| Compound | Space group | Theory | Remark | Net magnetic moment [μB/atom] |
|---|---|---|---|---|
| CoInPt$_{6}$ | P4/mmm | PBEsol | not the ground state | 0.41 |
| Fe$_{3}$Hf$_{4}$Rh | Pmmm | LDA | - | 0.07 |